crystal; space group; theory; V/N [Å³ per atom]
Sc6O; P-31m; optB88-vdW; 20.5